{"compound": "ordered Ga0.75Al0.25Sb", "space_group": "P3m1", "system": "(11-20) slab, film thickness 8.6 Å", "method": "PET-OMAD-S (machine-learned potential)", "E_surf [J m-2]": 0.50}